r²SCAN+rVV10 run on cubic Ag(100) on an orthorhombic FeP2(101) substrate (remark: this method failed a lab check: work of separation) finished: work of separation = 2.27 J/m²
r²SCAN+rVV10 run on tetragonal Fe2B(101) on a cubic BeS(110) substrate (remark: this method failed a lab check: work of separation) finished: work of separation = 1.41 J/m²
r²SCAN+rVV10 run on cubic SrHg(111) on a hexagonal Ru(10-11) substrate, fit 3 finished: work of separation = 2.55 J/m², shortest distance across = 2.77 Å, contact potential = -2.02 eV
r²SCAN+rVV10 run on Ia-3 Lu2O3(100) on Pmc21 AlInN2(010) [wurtzite (10-10)] finished: work of separation = 1.72 J/m², shortest distance across = 2.07 Å, interface dipole = -1.34 eV